CdPbTl4O8 (R3m, rhombohedral) by DFT-r2SCAN → colour CIELAB (L*) 37, colour CIELAB (a*) 0.00, colour CIELAB (b*) -19, colour CIELAB (C*) 19
Sc2MgRh (Fm-3m) by DFT-r2SCAN → colour CIELAB (L*) 68, colour CIELAB (a*) 1, colour CIELAB (b*) -5, colour CIELAB (C*) 5
VNi4Pt (F-43m) by DFT-r2SCAN → colour CIELAB (L*) 87, colour CIELAB (a*) -1, colour CIELAB (b*) 3, colour CIELAB (C*) 3
ZnPt2Hf (Fm-3m, cubic) by DFT-r2SCAN → colour CIELAB (L*) 74, colour CIELAB (a*) 22, colour CIELAB (b*) 25, colour CIELAB (C*) 33